Simulation summary

diamond cubic Si, Ga–Fe defect pair (Ga_Si–Fe_i), charge 0, spin 3/2, about C3v symmetry, nucleus: Si with 4 Si at 2.34 to 2.36 Å, 4.79 Å from the atom with the most spin, mean of 3 alike by r2SCAN on HSE06 geometries -> N↑ − N↓ in the atom's Voronoi cell 0.005 electrons
4H-SiC, B–O defect pair (B_C–O_C), 4H polytype, charge 0, spin 1/2, on the hexagonal site of C and the quasi-cubic site of C, about Cs symmetry, nucleus: Si with 4 C at 1.86 to 1.90 Å, 3.09 Å from the atom with the most spin, mean of 2 alike by hybrid DFT (HSE06) -> N↑ − N↓ in the atom's Voronoi cell 0.010 electrons, Ns↑ − Ns↓ in the atom's PAW sphere 0.003 electrons, integrated p spin density inside the atomic PAW sphere 0.003 electrons
polar orthorhombic HfO2 [Pca21], vacancy–vacancy defect pair (V_Hf–V_O), charge -3, spin 1/2, on the O site with 3 Hf at a mean 2.10 Å, about C1 symmetry, nucleus: Hf with 6 O at 2.02 to 2.24 Å, with the most spin by DD-PBE0 on HSE06 geometries (remark: the electron may be partly the host's own) -> N↑ − N↓ in the atom's Voronoi cell 0.325 electrons
zinc-blende Si0.5Ge0.5, Si vacancy (V_Si), an ordered alloy, charge +1, spin 1/2, about C3v symmetry, nucleus: Si with 4 Ge at 2.40 to 2.43 Å, 5.95 Å from the atom with the most spin, mean of 3 alike by hybrid DFT (HSE06) (remark: sensitive to the k-mesh) -> N↑ − N↓ in the atom's Voronoi cell 0.022 electrons, Ns↑ − Ns↓ in the atom's PAW sphere 0.001 electrons, integrated p spin density inside the atomic PAW sphere 0.009 electrons
α-quartz SiO2, N–N defect pair (N_O–N_O), charge -1, spin 1/2, about C1 symmetry, nucleus: Si with 1 N at 1.63 Å and 3 O at 1.64 to 1.65 Å, 3.56 Å from the atom with the most spin by DD-PBE0 on HSE06 geometries (remark: HSE06, which gave the structure, may spread the hole too far) -> N↑ − N↓ in the atom's Voronoi cell 0.004 electrons
hexagonal La2O3 [P-3m1], La vacancy (V_La), charge -2, spin 1/2, about Cs symmetry, nucleus: La with 7 O at 2.33 to 2.78 Å, 2.78 Å from the atom with the most spin by DD-PBE0 on HSE06 geometries (remark: this charge is never the stable one; the state is in doubt) -> N↑ − N↓ in the atom's Voronoi cell -0.001 electrons
sinoite (Si2N2O), N-on-O antisite (N_O), charge +1, spin 1, about Cs symmetry, nucleus: Si with 1 O at 1.62 Å and 3 N at 1.71 to 1.74 Å, 4.17 Å from the atom with the most spin, mean of 2 alike by r2SCAN on HSE06 geometries (remark: HSE06, which gave the structure, may spread the hole too far) -> N↑ − N↓ in the atom's Voronoi cell 0.003 electrons
beta-Si3N4 [P63/m], Ti on Si's site next to interstitial H, charge -2, spin 1/2, about Cs symmetry, nucleus: Si with 4 N at 1.69 to 1.76 Å, 3.28 Å from the atom with the most spin, mean of 2 alike by DD-PBE0 on HSE06 geometries -> N↑ − N↓ in the atom's Voronoi cell 0.005 electrons
anatase (TiO2), Fe replacing Ti (Fe_Ti), charge -2, spin 2, about D2d symmetry, nucleus: Ti with 6 O at 1.83 to 2.00 Å, 3.75 Å from the atom with the most spin, mean of 4 alike by r2SCAN on HSE06 geometries -> N↑ − N↓ in the atom's Voronoi cell -0.001 electrons